DFT results

Task: estimate the rSCAN result for Sc3AlN4 (space group Pm-3m) (+3% biaxial strain in the (001) plane).
Answer: calculated band gap 0.7 eV

Task: estimate the MS1 result for CsRbTe (space group F-43m, No. 216).
Answer: calculated band gap 2.4 eV

Q: What does PBEsol give for TiIrAuCu (space group Pmmm, No. 47)?
A: The calculated band gap is 0.0 eV.

Q: What does HSE06+D3 give for SrSeS (space group Cmcm, No. 63)?
A: The calculated band gap is 1.7 eV.